First-principles data

When a Ga atom (bonded to 5 O; 3.15 Å from the defect) at an O vacancy holding one H (charge +1; as H on metal; the missing O was bonded to 3 In and 1 Zn; nearest metals Zn at 2.0 Å, In at 2.0 Å, In at 2.7 Å, In at 3.1 Å and Ga at 3.3 Å) in amorphous InGaZnO4 (cooled at 3 K/ps) is calculated with LAK on r2SCAN geometries (remark: such values missed their lab check; a learned potential made the glass), the ⁷¹Ga quadrupolar coupling constant C_Q is 15.7 MHz.